We ran transition-state theory on optB88-vdW//r²SCAN+rVV10 (no better than guessing on published processes) on the initial uptake of bis(ethylcyclopentadienyl)ruthenium after the inhibitor (dimethylamino)trimethylsilane (100 Pa; a layer with a one-molecule gap in each cell wherever it stays) on bare Ru(0001) versus 4H-SiC(0001), with one H on each top Si atom (precursor gas at 10 Pa) (remark: r2SCAN+rVV10 missed its lab check on sticking probabilities; first steps on ideal surfaces, not a film's selectivity; this approach missed its lab check on selectivity; uptake on H-terminated SiC is rough; uptake on Ru(0001) may be too high) and found that its log10 of the uptake rate on Ru(0001) over that on H-terminated SiC (150 °C) is 33.5, its log10 of the uptake rate on Ru(0001) over that on H-terminated SiC (250 °C) is 27.9 and its log10 of the uptake rate on Ru(0001) over that on H-terminated SiC (350 °C) is 24.1.